Calculated properties

- tetragonal scheelite BiVO4 in I41/a: DFT (PBEsol) enthalpy of formation -1.97 eV atom⁻¹
- AlGaTe3 in Pmm2, superlattice with a 2 + 2 repeat: r2SCAN meta-GGA enthalpy of formation -0.46 eV atom⁻¹
- Ti2In in Cmcm: DFT-LDA density of states within about 0.4 eV of the Fermi energy 1.098 states/eV per atom
- Nb2NiRu in Pmma, superlattice with a 4 + 4 repeat: DFT-LDA density of states within about 0.4 eV of the Fermi energy 1.033 states/eV per atom
- MnFeNi4GaSi in P4/mmm, 3 + 3 superlattice: DFT (PBEsol) enthalpy of formation -0.32 eV atom⁻¹
- ZrMoMgC in P63mc: HSE12 calculated energy gap 0.00 eV
- Ba2Ga6SiGe in Amm2, superlattice with a 1 + 1 repeat: r2SCAN meta-GGA enthalpy of formation -0.44 eV atom⁻¹
- Zn4S2SeTe in I-4: Stillinger-Weber (force field) B0 82 GPa
- Ta2RhAuCo2Cd2 in P-4m2, superlattice with a 1 + 1 repeat: r2SCAN meta-GGA (remark: doubtful) reflectance R at λ = 589 nm 55.41 %, real refractive index (589 nm) 4.017, extinction coefficient at 589 nm 3.296, real refractive index (193 nm) 1.563, extinction coefficient at 193 nm 2.065
- Ca3MgN in Pm-3m: DFT (PBEsol) density of states within about 0.4 eV of the Fermi energy 0.692 states/eV per atom, Hill-averaged shear modulus GH 31.04 GPa, aggregate Young's modulus Y (VRH) 75.79 GPa, single-crystal elastic constant C11 82.15 GPa, single-crystal elastic constant C12 26.74 GPa, single-crystal elastic constant C44 33.49 GPa
- Cu3FeSe2S2 in Cmm2, superlattice with a 1 + 1 repeat: AM05 magnetization M 0.38 μB/atom
- Al2SeS in Cmmm, 1 + 1 superlattice: r2SCAN meta-GGA enthalpy of formation -0.70 eV atom⁻¹
- Ir2Co2SiGe in P4/nmm, 2 + 2 superlattice: DFT (PBEsol) magnetization M 0.16 μB/atom
- LaBrClI in P-1, superlattice with a 2 + 2 repeat: revTPSS (remark: doubtful: it includes the strain energy of another functional's geometry) enthalpy of formation -2.12 eV atom⁻¹
- BaRh3Pb2 in P6/mmm: DFT-LDA calculated energy gap 0.00 eV
- IrSnPb in P4/mmm, superlattice with a 2 + 2 repeat: r2SCAN meta-GGA reflectance R at λ = 589 nm 62.11 %, real refractive index (589 nm) 2.667, extinction coefficient at 589 nm 3.835, real refractive index (193 nm) 1.351, extinction coefficient at 193 nm 2.329
- NiTe, 2D form, bilayer, 180° twist, Te on top of Ni: r²SCAN+D3(BJ) cell parameter a 3.774 angstrom, mean distance to the closest neighbouring atom 2.469 angstrom, vertical height h between the lowest and highest atoms 10.45 angstrom, interlayer separation d (center to center) 6.873 angstrom
- zircon-type TiSiO4: SevenNet-l3i5 (machine-learned potential) mean atomic volume 10.0 Å³/atom
- Hf3Zr3Pt4Ni2 in Pm, superlattice with a 1 + 1 repeat: SevenNet-l3i5 (machine-learned potential) mean atomic volume 18.3 Å³/atom
- Mg5Cd5Y2 in Pmmm, 1 + 1 superlattice: PET-OMat-S (machine-learned potential) B0 42 GPa
- HfSc2Cu in P4/mmm: BEEF-vdW enthalpy of formation -0.11 eV atom⁻¹
- InGa3PNAs2 in Pm, superlattice with a 2 + 2 repeat: DFT (PBEsol) enthalpy of formation -0.16 eV atom⁻¹
- TaNbPd6 in P21/m, 2 + 2 superlattice: DFT (PBEsol) mean atomic volume 15.0 Å³/atom
- CuBSeS in P-4, 2 + 2 superlattice: B3LYP median optical excitation energy 7.090 eV